Calculations on a RhSi2Y3(100) slab (space group Pnma) (Si-terminated, with Y beneath) with DFT-r2SCAN yield a vertical relaxation of surface silicon (negative towards the centre of the slab) of -0.20 Å. Calculations on a corundum-type Mg4O9Ta2(10-11) slab (space group P-3c1) (terminated by O (out of 3 O), with Mg (out of Mg2Ta), O (out of 3 O), 2 O (out of 3 O), MgTa (out of Mg2Ta), 2 O (out of 3 O) and Mg2Ta beneath) with DFT-r2SCAN yield a vertical relaxation of surface oxygen (negative towards the centre of the slab) of -0.10 Å. Calculations on an Al8C3N4(10-14) slab (space group R-3m) (AlN-terminated, with Al2C beneath) with DFT-r2SCAN yield a vertical relaxation of surface nitrogen (negative towards the centre of the slab) of 0.28 Å and a vertical relaxation of surface aluminum (negative towards the centre of the slab) of -0.29 Å. With DFT-r2SCAN, we obtain for a MnSiTb(102) slab (space group P4/nmm) (Si-terminated, with Tb and Mn beneath) a vertical relaxation of surface silicon (negative towards the centre of the slab) of -0.21 Å. Calculations on an As2CaO8Zr(100) slab (space group I-4m2) (O-terminated, with O and CaZrAs2O4 beneath) with DFT-r2SCAN yield a vertical relaxation of surface oxygen (negative towards the centre of the slab) of -0.10 Å. With r2SCAN+rVV10, we obtain for the (0001) face of erniggliite (As2S6SnTl2) (Tl-terminated, with 3 S beneath) a vertical relaxation of surface thallium (negative towards the centre of the slab) of -0.10 Å. Calculations on a La5NO2S4(010) slab (space group C2/m) (La5NO2S4-terminated, with La5NO2S4 beneath) with DFT-r2SCAN yield a vertical relaxation of surface nitrogen (negative towards the centre of the slab) of -0.23 Å. With DFT-r2SCAN, we obtain for a Ni5O6(131) slab (space group C2/m) (O-terminated, with Ni5O4 beneath) a vertical relaxation of surface oxygen (negative towards the centre of the slab) of 0.04 Å. With DFT-r2SCAN, we obtain for the (10-1) surface of BaSb2B4O12 (space group C2/c) (ending in half a plane of O over half a plane of O, B, half a plane of O, O, O, half a plane of O and B) a vertical relaxation of surface oxygen (negative towards the centre of the slab) of -1.68 Å. Calculations on the (110) surface of cubic BAs (space group F-43m) (ending in BAs over BAs) with DFT-r2SCAN yield a vertical relaxation of surface boron (negative towards the centre of the slab) of -0.37 Å and a vertical relaxation of surface arsenic (negative towards the centre of the slab) of 0.17 Å. Calculations on the (001) surface of MgGe2O5 (space group P-1) (ending in half a plane of GeO2 over O) with DFT-r2SCAN yield a vertical relaxation of surface germanium (negative towards the centre of the slab) of -0.56 Å. Calculations on a HfS2(100) slab (space group Fd-3m) (HfS2-terminated, with HfS2 beneath) with DFT-r2SCAN yield a vertical relaxation of surface hafnium (negative towards the centre of the slab) of -0.25 Å. Calculations on a Heusler PbPd2Sc(110) slab (PbPd2Sc-terminated, with PbPd2Sc beneath) with DFT-r2SCAN yield a vertical relaxation of surface scandium (negative towards the centre of the slab) of -0.10 Å, a vertical relaxation of surface palladium (negative towards the centre of the slab) of -0.18 Å and a vertical relaxation of surface lead (negative towards the centre of the slab) of 0.31 Å. With DFT-r2SCAN, we obtain for a B4Ni5Pr2(110) slab (space group C2/m) (B-terminated, with Ni beneath) a vertical relaxation of surface boron (negative towards the centre of the slab) of -0.42 Å. With r2SCAN+rVV10, we obtain for the (101) surface of La2SbN (space group P4/nmm) (ending in Sb over La) a vertical relaxation of surface antimony (negative towards the centre of the slab) of -0.36 Å. With DFT-r2SCAN, we obtain for a Cs2O4W(101) slab (space group Pnma) (O-terminated, with O beneath) a vertical relaxation of surface oxygen (negative towards the centre of the slab) of -0.31 Å.